DFT results

DFT (r2SCAN) predicts that ordered AgCd0.5Zn1.5GaS4 (P1) has a shear modulus of 25 GPa and a Young's modulus E of 68 GPa. r2SCAN+D4 gives the (01-15) surface of Sb8Te9 (R-3m) (remark: perhaps lowered by a distortion) a surface energy per unit area of 0.38 J m⁻².